## Ca3Au (Pnma, No. 62), r2SCAN structure, axes c < a < b
r2SCAN meta-GGA results
product ρλ of resistivity and mean free path (constant mean free path, along a): 25.8 ×10⁻¹⁶ Ω m²
product ρλ of resistivity and mean free path (constant mean free path, along b): 18.8 ×10⁻¹⁶ Ω m²
product ρλ of resistivity and mean free path (constant mean free path, along c): 21.8 ×10⁻¹⁶ Ω m²
product ρλ of resistivity and mean free path (constant mean free path, from the conductivity's mean over directions): 21.7 ×10⁻¹⁶ Ω m²

## PtCu3 (Pm-3m, No. 221), r2SCAN structure
r2SCAN meta-GGA results
product ρλ of resistivity and mean free path (constant mean free path): 8.81 ×10⁻¹⁶ Ω m²